Within DFT-LDA, Sn₄CuCo₃ [P3m1, No. 156] (remark: doubtful: it includes the strain energy of another functional's geometry) is found to have a formation energy from the elements of 0.4 eV atom⁻¹.
Within GGA-PBEsol, Zn₅Mg₂Se₂Te₅ [R3m, No. 160] is found to have a formation energy from the elements of -0.6 eV atom⁻¹.
Within MACE-MPA-0 (machine-learned potential), ZrNi2 [Fd-3m] is found to have a formation energy from the elements of -0.4 eV atom⁻¹.
CeRu2As2 [I4/mmm] was studied in DFT-LDA, where its formation energy from the elements equals -0.7 eV atom⁻¹.